DFT results

r2SCAN+rVV10 gives the reaction O-H* + Y(MeCp)3 → O-Y(MeCp)2* + MeCpH (Y(MeCp)3 = tris(methylcyclopentadienyl)yttrium) at a full inhibitor layer of (dimethylamino)trimethylsilane (bound by SiMe3(NMe2) + H* → SiC3H9* + C2H7N; 2.8 per nm²) on amorphous SiO2 film surface with an areal OH density of 4.1/nm² (1.45 nm² periodic slab model) (remark: a spectator ligand has slipped on or left its metal; one patch of a glass that a learned potential made; the slab has a lower form) a Bader charge of the reacting O atom at the transition state of -1.51 e, a Bader charge of the reacting H atom at the transition state of 0.40 e, a Bader charge of the reacting Y atom at the transition state of 2.04 e and a Bader charge of the reacting C atom at the transition state of -0.27 e.
r2SCAN+rVV10 predicts that the reaction O-H* + LaCp3 → O-La(C5H5)2* + CpH (LaCp3 = tris(cyclopentadienyl)lanthanum) at a full inhibitor layer of aniline (bound by aniline + OH* → C6H6N* + H2O; 4.2 per nm²), less one molecule per cell, on amorphous HfO2 with 6.7 OH per nm² (1.19 nm² cell) (remark: a surface atom is drawn up, over an unknown barrier; an unconfirmed saddle; one patch of a glass that a learned potential made) has a Bader charge of the reacting O atom at the transition state of -1.26 e, a Bader charge of the reacting H atom at the transition state of 0.41 e, a Bader charge of the reacting La atom at the transition state of 1.93 e and a Bader charge of the reacting C atom at the transition state of -0.18 e.